Computed values

With HSE06 hybrid DFT, we obtain for W on In's site next to interstitial O in bixbyite In2O3 in Ia-3 (in its lowest form at each charge) (remark: not checked against measurements) a formation energy change ΔE_form at the VBM for defect charge +1 and a -1.5% hydrostatic change in cell volume of 24 meV, a formation energy change ΔE_form at the VBM for defect charge +1 and a +1.5% hydrostatic change in cell volume of -25 meV, a ΔEf at -2% biaxial strain in the (001) plane, lowest-energy defect orientation, q = +1, EF = E_VBM of 58 meV, a ΔEf at +2% biaxial strain in the (001) plane, lowest-energy defect orientation, q = +1, EF = E_VBM of -45 meV, a change in defect formation energy at -1% strain under uniaxial stress along [110] for charge state +1, most favorable orientation, Fermi level at the VBM of -37 meV and a change in defect formation energy at +1% strain under uniaxial stress along [110] for charge state +1, most favorable orientation, Fermi level at the VBM of -41 meV.
Calculations on the Al(N(CH3)2)2Cp adsorbate on Al-terminated Ni2Al3(10-11) with rev-vdW-DF2 (remark: an adsorbate's ring lies on the surface, and has nearly left its metal) yield a zero-point energy change on adsorption (ΔZPE) of 0.03 eV, an adsorption-induced work function change at a coverage of one adsorbate per 1.93 nm² of -0.65 eV and a highest unscaled harmonic adsorbate frequency ω_max of 3087 1/cm.
Calculations on Na on C's site in C in Fd-3m (net spin 1 μB at charge -2 and 0 μB at charge -3) with HISS (remark: an unsure charge correction) yield a generalized coordinate change ΔQ, charge states -2/-3 of 0.86 amu^½ Å and a largest shift in atomic position between the relaxed -2 and -3 charge states of 0.15 Å.
With rev-vdW-DF2, we obtain for Rh(acac)(cod) adsorbed on Rh(211) (acac: acetylacetonate, cod: 1,5-cyclooctadiene) a C–H bond length in the adsorbate of 1.16 Å.